Computed values

Compound  Space group  Theory  Result
Y5Se2S5  C2/m  r²SCAN  density of states at the Fermi level 0.12 per eV per atom
magnesium germanide Mg2Ge  P-62m  r²SCAN  ρλ along the worst axis 61.0 ×10⁻¹⁶ Ω m²
niobium gallium silicide NbGaSi  Cmcm  r²SCAN  shear modulus of elasticity 113 GPa; Young's modulus of elasticity 274 GPa; transverse contraction ratio 0.21; theoretical density 6.85 g/cc; inverse volume compressibility 158 GPa; A^U 0.28
praseodymium palladium oxide Pr2Pd2O5  P42/m  r²SCAN  splitting of the top two valence bands 0.00 eV
Zn3SeS2  Cc  HSE06  calculated E_g^dir 2.99 eV; calculated band-gap energy (incl. SOC) 2.94 eV
titanium tin nitride Ti4Sn2N  Pbam  r²SCAN  2p orbital population per N atom (occupied states) 4.1; centroid of the occupied N 2p PDOS (E_F = 0) -5.54 eV
titanium niobium aluminum boride Ti2NbAlB8  P6/mmm  r²SCAN  V_zz at the Ti nucleus 1.97 ×10²¹ V/m²; η of the EFG at Ti 0.00; size of the Ti NMR quadrupolar coupling C_Q 11.8 MHz; maximum titanium nuclear quadrupole resonance (NQR) frequency 2.52 MHz; V_zz at the Nb nucleus 4.22 ×10²¹ V/m²; η of the EFG at Nb 0.00
Sr2Ca2Ag15  R-3m  r²SCAN  optical absorption per unit volume of a small spherical particle in water between 400 and 700 nm 44 μm²/μm³; optical absorption per unit volume of a small spherical particle in water between 700 and 1350 nm 2.9 μm²/μm³
C4H3Cl4O4Rb  P-1  r2SCAN+rVV10  hole density-of-states effective mass 8.7 m0; hole effective density of states (Nv) at room temperature 6.5e+20 per cm³; splitting of the top two valence bands 0.00 eV
C15 ThIr2  -  r²SCAN  shear modulus of elasticity 79.4 GPa; Young's modulus of elasticity 212 GPa; transverse contraction ratio 0.34; theoretical density 18.1 g/cc; inverse volume compressibility 217 GPa; A^U 0.38
Np-Pt compound NpPt  Cmcm  r²SCAN  density of states at the Fermi level 0.71 per eV per atom
gadolinium niobium oxide GdNbO4  P2/c  r²SCAN  m* of holes at 31° from the c-axis 1.4 m0; hole effective mass at 31° from the normal to the bc plane 2.8 m0; m_h* along b 3.4 m0